Computed values

Q: What does PBEsol + Boltzmann transport with a constant mean free path give for Ti2AlN (space group P63/mmc) (r2SCAN structure) (remark: the same calculation in r2SCAN missed its lab check)?
A: The apparent carrier concentration from the magnitude of the mean Hall coefficient at 295 K is 4.22 ×10²² cm⁻³ and the Hall mobility per nm of mean free path at 295 K is 1.03 cm2/V·s.